Computed values

| formula | space group | functional | E_mix (ref. MgHg4S4Te and MgHg4Se4Te, both I-4m2) [meV/atom] |
|---|---|---|---|
| MgHg4Se3STe | C2221 | DFT (PBEsol) | -10.15 |
| ordered Mg0.2Hg0.8Se0.1S0.7Te0.2 | C2, no. 5 | DFT (PBEsol) | -4.945 |